Computed values

compound; case; method; remark; result
adsorbate layer of NH2 on Mo3Si(110) with Si termination; 1.35 nm² cell; RPBE//rev-vdW-DF2; not checked against measurements; "mean formation energy per adsorbate (0.7 per nm², against NH3(g) and H2(g)) -0.39 eV; mean formation energy per adsorbate (3.0 per nm², against NH3(g) and H2(g)) -0.37 eV; mean formation energy per adsorbate (4.4 per nm², against NH3(g) and H2(g)) -0.29 eV; mean formation energy per adsorbate (5.9 per nm², against NH3(g) and H2(g)) -0.24 eV; mean formation energy per adsorbate (8.9 per nm², against NH3(g) and H2(g)) -0.08 eV; mean formation energy per adsorbate (10.3 per nm², against NH3(g) and H2(g)) 0.06 eV"
amorphous In-Ga-Zn oxide (In:Ga:Zn = 1:3:6); "11 O atoms (those within 4 Å of the defect) at an O vacancy (charge 0; the missing O was bonded to 1 Ga and 3 Zn; nearest metals Zn at 2.1 Å, Zn at 2.1 Å, Zn at 2.5 Å, Ga at 2.6 Å and Ga at 3.1 Å)"; r²SCAN; "not checked against measurements; a learned potential made the glass"; mean initial-state O 1s binding-energy shift (relative to the same atoms without the defect) -0.05 eV